First-principles data

r²SCAN+rVV10 run on platinum(110) [Fm-3m] on top of Ni3Sn4(20-1) [C2/m], fit 2 finished: ideal work of separation (W_sep) = 3.62 J/m², closest atomic contact across the interface = 2.55 angstrom, ΔΦ (Pt relative to Ni3Sn4) = 1.02 eV
r²SCAN+rVV10 run on SrHg(110) [Pm-3m] on top of Ir3Si(110) [I4/mcm] finished: ideal work of separation (W_sep) = 3.04 J/m², closest atomic contact across the interface = 2.74 angstrom, ΔΦ (SrHg relative to Ir3Si) = -2.39 eV
r²SCAN+rVV10 run on vanadium dihydride (111) [Fm-3m] on top of ruthenium(10-11) [P63/mmc] finished: ideal work of separation (W_sep) = 4.15 J/m², closest atomic contact across the interface = 1.77 angstrom, ΔΦ (VH2 relative to Ru) = -0.496 eV
r²SCAN+rVV10 run on strontium peroxide (001) [I4/mmm] on top of disilicon dinitride oxide (110) [Cmc21] finished: ideal work of separation (W_sep) = 1.64 J/m², closest atomic contact across the interface = 1.75 angstrom, potential step due to the interface dipole = -2.50 eV
r²SCAN+rVV10 run on lanthanum bismuthide (100) [Fm-3m] on top of cesium zirconium chloride (100) [Fm-3m] (remark: this method failed a lab check: work of separation) finished: ideal work of separation (W_sep) = 0.174 J/m²
r²SCAN+rVV10 run on lead bromide (001) [Pnma] on top of silicon(100) [Fd-3m] finished: ideal work of separation (W_sep) = 0.677 J/m², closest atomic contact across the interface = 2.32 angstrom, potential step due to the interface dipole = -0.646 eV
r²SCAN+rVV10 run on scandium disilicate (110) (thortveitite type) with a rhodium(001) overlayer (remark: this method failed a lab check: a work of adhesion's change between two substrates) finished: separation work = 1.28 J/m², work of adhesion (limited to the metal's work of cohesion) = 1.28 J/m², wetting angle = 126 °
r²SCAN+rVV10 run on MgAg(100) [Pm-3m] on top of SrN2O6(100) [Pa-3] (remark: this method failed a lab check: work of separation) finished: ideal work of separation (W_sep) = 2.64 J/m²
r²SCAN+rVV10 run on xenon(100) [Fm-3m] on top of Ca3BiN(100) [Pm-3m] finished: ideal work of separation (W_sep) = 0.133 J/m², closest atomic contact across the interface = 3.51 angstrom, potential step due to the interface dipole = -0.469 eV
r²SCAN+rVV10 run on ditantalum boride (101) [I4/mcm] on top of tantalum nitride (100) [Fm-3m] finished: ideal work of separation (W_sep) = 3.39 J/m², closest atomic contact across the interface = 2.10 angstrom, ΔΦ (Ta2B relative to TaN) = 0.691 eV
r²SCAN+rVV10 run on tungsten carbide (10-10) [P-6m2] on top of cadmium selenide (100) [F-43m] (remark: this method failed a lab check: work of separation) finished: ideal work of separation (W_sep) = 1.20 J/m²
r²SCAN+rVV10 run on P63mc CdSe(10-10) on I4/mcm BaTe2(100) finished: ideal work of separation (W_sep) = 0.797 J/m², closest atomic contact across the interface = 2.79 angstrom, potential step due to the interface dipole = 0.336 eV
r²SCAN+rVV10 run on R-3c AlF3(10-14) on I-42d CdSnAs2(110), fit 2 finished: ideal work of separation (W_sep) = 0.560 J/m², closest atomic contact across the interface = 2.23 angstrom, potential step due to the interface dipole = 2.27 eV
r²SCAN+rVV10 run on hafnium silicate (101) (zircon type) with a CuAu(101) overlayer (remark: this method failed a lab check: a work of adhesion's change between two substrates) finished: separation work = 0.990 J/m², work of adhesion (limited to the metal's work of cohesion) = 0.992 J/m², wetting angle = 107 °
r²SCAN+rVV10 run on Fm-3m Au(100) on Pmn21 Te2SO7(010) (remark: this method failed a lab check: work of separation) finished: ideal work of separation (W_sep) = 0.174 J/m²
r²SCAN+rVV10 run on K2HgO2(001) [I4/mmm] on top of barium stannate (100) [Pm-3m] finished: ideal work of separation (W_sep) = 0.652 J/m², closest atomic contact across the interface = 2.04 angstrom, potential step due to the interface dipole = -2.27 eV
r²SCAN+rVV10 run on I4/mmm In(001) on Immm Nb3B4(101) finished: ideal work of separation (W_sep) = 2.43 J/m², closest atomic contact across the interface = 2.46 angstrom, ΔΦ (In relative to Nb3B4) = -0.0707 eV
r²SCAN+rVV10 run on calcium chloride (100) [Pnnm] on top of lithium niobate (11-20) [R3c] finished: ideal work of separation (W_sep) = 0.805 J/m², closest atomic contact across the interface = 2.24 angstrom, potential step due to the interface dipole = 0.956 eV
r²SCAN+rVV10 run on Fm-3m SnF3(100) on Pnma YCuS2(100) finished: ideal work of separation (W_sep) = 0.758 J/m², closest atomic contact across the interface = 2.24 angstrom, potential step due to the interface dipole = 0.135 eV
r²SCAN+rVV10 run on Hf3AlN(001) [Cmcm] on top of gold(111) [Fm-3m] finished: ideal work of separation (W_sep) = 3.35 J/m², closest atomic contact across the interface = 2.48 angstrom, ΔΦ (Hf3AlN relative to Au) = -1.29 eV
r²SCAN+rVV10 run on TbNiSb(100) [F-43m] on top of silicon(100) [Fd-3m], fit 2 finished: ideal work of separation (W_sep) = 2.29 J/m², closest atomic contact across the interface = 2.20 angstrom, potential step due to the interface dipole = -1.15 eV
r²SCAN+rVV10 run on Fm-3m PbS(110) on C2/c Al2Ge2O7(11-1) finished: ideal work of separation (W_sep) = 0.453 J/m², closest atomic contact across the interface = 2.30 angstrom, potential step due to the interface dipole = -0.878 eV
r²SCAN+rVV10 run on Cmc21 Si2N2O(110) on I4/mmm Ba4Sb2O(101) finished: ideal work of separation (W_sep) = 2.36 J/m², closest atomic contact across the interface = 1.60 angstrom, potential step due to the interface dipole = 2.73 eV
r²SCAN+rVV10 run on ruthenium monosilicide (100) [P213] on top of magnesium oxide (100) [Fm-3m] finished: ideal work of separation (W_sep) = 0.866 J/m², closest atomic contact across the interface = 1.87 angstrom, potential step due to the interface dipole = 1.91 eV